DFT results

crystal, symmetry, system, method, frequency below which heat is carried (50%) [cm-1], frequency below which heat is carried (90%) [cm-1]
Co2(TeO3)F2, Pnma, at 300 K, r2SCAN+U, 54, 173
TiCuO3, P-1, evaluated at temperature T = 300 K, DFT-r2SCAN, 70, 220
Ba5Zn2(BO3)4F2, C2/c, at 300 K, DFT-r2SCAN, 35, 85
RbGaCr2O8, C2/m, at 300 K, DFT-r2SCAN, 75, 339